Calculated properties

compound & case & functional & remark & common logarithm of the reaction probability per surface collision from the gas phase at 300 °C, layer blocking not included \\
\hline
the reaction Ru(acac)2(CO)2* → Ru(acac)2(CO)* + CO* on Ru(0001) precovered with 3.8 NH per nm² & 1.59 nm² cell, acac: acetylacetonate & harmonic transition-state theory on rev-vdW-DF2 & this method missed its lab check on clean surfaces' barriers; any barrier to entering the layer is left out; may be too fast, as any rise to the separated fragments isn't counted & 0.0 \\